Within transition-state theory with Eckart tunneling on PBE0-D3(BJ)//ωB97X-D3(BJ), the ligand redistribution SnCl2(g) + SiF4(g) → SnClF(g) + SiClF3(g) (remark: not checked against measurements) is found to have a log10 of the high-pressure-limit rate constant (cm³ molecule⁻¹ s⁻¹) at 100 °C of -23.1, a log10 of the high-pressure-limit rate constant (cm³ molecule⁻¹ s⁻¹) at 200 °C of -21.2, a log10 of the high-pressure-limit rate constant (cm³ molecule⁻¹ s⁻¹) at 300 °C of -20.0 and a log10 of the high-pressure-limit rate constant (cm³ molecule⁻¹ s⁻¹) at 400 °C of -19.1.
the gas-phase abstraction Ru(CH3)Cp(CO)2 + O → Ru(CH2)Cp(CO)2 + OH was studied in transition-state theory with Eckart tunneling on PW6B95-D3(BJ)//ωB97X-D3(BJ) (remark: not checked against measurements; one step's saddle wasn't found in DFT), where its log10 of the high-pressure-limit rate constant (cm³ molecule⁻¹ s⁻¹) at 100 °C equals -10.2, its log10 of the high-pressure-limit rate constant (cm³ molecule⁻¹ s⁻¹) at 200 °C equals -10.6, its log10 of the high-pressure-limit rate constant (cm³ molecule⁻¹ s⁻¹) at 300 °C equals -10.8 and its log10 of the high-pressure-limit rate constant (cm³ molecule⁻¹ s⁻¹) at 400 °C equals -11.0.